First-principles data

According to r²SCAN+rVV10, a B atom (bonded to 3 H, and to Si and 2 Ti of the surface) of intact adsorbed BH3 on bare C54-TiSi2(001) (coverage 0.64 per nm²) (remark: the thin slab distorts; the surface is metastable, as it has a lower form; a bond of the surface opens) has a distance from B to its nearest bonded H neighbour of 1.21 angstrom, a longest B–H bond length of 1.26 angstrom, a d(B–Si_surf) of 2.01 angstrom, a distance from B to the nearest surface Ti atom of 2.75 angstrom, a longest adsorbate–surface B–Ti bond of 2.80 angstrom and a z − z(top heavy atom of the adsorbate-free surface) of 1.5 angstrom.
According to r²SCAN+rVV10, a B atom (bonded to 3 H, and to O of the surface) of intact adsorbed BH3 on hydroxylated m-HfO$_{2}$(-111) with terminal and bridging OH coverages of 2.3 and 2.3 nm⁻² (coverage 0.76 per nm²) has a distance from B to its nearest bonded H neighbour of 1.20 angstrom, a longest B–H bond length of 1.26 angstrom, a d(B–O_surf) of 1.50 angstrom and a z − z(top heavy atom of the adsorbate-free surface) of 0.3 angstrom.